Simulation summary

When the Ba$_2$HfS$_4$(001) [I4/mmm]/HfZrO$_4$(001) [P2$_1$] [ferroelectric hafnia (100)] interface is calculated with r²SCAN+rVV10 with HSE06 band edges, the valence-band offset (Ba$_2$HfS$_4$ minus HfZrO$_4$) is 2.09 eV and the conduction-band offset (Ba$_2$HfS$_4$ minus HfZrO$_4$) is -2.00 eV.